LaGeNO₂ [Imma] | MACE-MPA-0 (machine-learned potential) | lowest q = 0 optical phonon frequency ν_opt (minus sign if imaginary) 63.36 cm^-1
copper(I) antimonide [I4/mmm], lattice fixed to that of Ni₃Sb | DFT-r2SCAN | resistivity–mean free path product in the basal plane 7.486 10⁻¹⁶ Ω m² | product of resistivity and electron mean free path along the c direction 7.546 10⁻¹⁶ Ω m²
YNb2Ge2 [I4/mmm] | DFT (LDA) | V/N 18.8 Å³ per atom
Ba-Ni-Cu compound BaNi₃Cu₂ [P6/mmm] | PBEsol+DMFT | theoretical E_g 0.00 eV
Au-Ag-Sn compound Au₃Ag₂Sn [R32] | DFT-r2SCAN | V/N 18.3 Å³ per atom
VW2MoSi8 [Cmmm] | HISS | theoretical E_g 0.00 eV
PdFeOTe [P4/nmm], under 1.5 GPa pressure | DFT-HSE06 | magnetic moment 1.07 μB per atom
Pb6S5Se [C2/m] | DFT-HSE06 (remark: doubtful) | hole conductivity effective mass (directional harmonic mean) 0.143 m_0